{"formula": "Cu3TaTe2Se2", "sg": "Cmm2", "xc": "hybrid DFT (HSE06)", "calculated band gap [eV]": 1.88}
{"formula": "gadolinium molybdenum oxide Gd2Mo3O12", "sg": "C2/c", "experimental value": "Gd2Mo3O12 (orthorhombic, Pba2): refractive index = 1.8545 (single crystal, at 532.1 nm, least principal value)", "xc": "r2SCAN with independent particles and HSE06's gap, at long wavelengths", "IPA birefringence Δn(0) in the static limit": 0.091, "independent-particle refractive index in the long-wavelength limit": 2.12}
{"formula": "barium magnesium arsenide Ba2MgAs2", "sg": "Ibam", "xc": "hybrid DFT (HSE06)", "calculated min. direct gap [eV]": 1.24}
{"formula": "KAg2SbS4", "sg": "I-42m", "xc": "hybrid DFT (HSE06)", "calculated band gap [eV]": 1.27}
{"formula": "intermetallic Zr2TcCo(331) surface", "sg": "Fm-3m", "xc": "DFT (r2SCAN)", "γ_surf [J/m²]": 2.38}
{"formula": "intermetallic Li5Mg2Ag5(20-3) surface", "sg": "C2/m", "xc": "DFT (r2SCAN)", "γ_surf [J/m²]": 0.76}
{"formula": "tin sulfide SnS", "sg": "Cmc21", "experimental value": "SnS (Pnma): formation enthalpy = -101.8 kJ/mol (298 K)", "xc": "r2SCAN+rVV10", "formation energy per atom [eV atom⁻¹]": -0.52}
{"formula": "titanium tantalum carbide Ti2TaC", "sg": "C2/m", "xc": "the Boltzmann equation for a metal (r2SCAN, scaled by Ziman's formula, with PBEsol's spin-orbit correction)", "ρph(77 K) from Ziman's formula (r2SCAN, with any SOC correction) [μΩ cm]": 7.61}